According to GGA-PBEsol, the Ag1 Ba1(010) surface (space group Pnma) (thickness t = 9.7 Å) has a surface energy of 0.53 J/m2.